{"formula": "tetracalcium trialuminate", "sg": "I-43m", "xc": "DD-RSH-CAM", "theoretical electronic band gap from the dielectric-dependent range-separated hybrid DD-RSH-CAM [eV]": 7.98}